Calculated properties

monoclinic HfO2 (P21/c), In on Hf's site, charge +1, spin 1, about C1 symmetry, nucleus: O with 2 Hf at 2.07 to 2.10 Å and 1 In at 2.08 Å, 2.77 Å from the atom with the most spin by r2SCAN on HSE06 geometries (remark: a lower, rearranged state exists) => eQV_zz/h at the ¹⁷O nucleus -2.38 MHz, ∫(ρ↑ − ρ↓) dV over the atom's Voronoi cell 0.097 electrons
quartz (silicon(IV) oxide) (P3_221), Cu_Si, charge -2, spin 1/2, about C2 symmetry, nucleus: O with 2 Si at 1.61 to 1.65 Å, 4.4 Å from the atom with the most spin, mean of 2 alike by r2SCAN on HSE06 geometries => eQV_zz/h at the ¹⁷O nucleus -4.66 MHz, ∫(ρ↑ − ρ↓) dV over the atom's Voronoi cell 0.003 electrons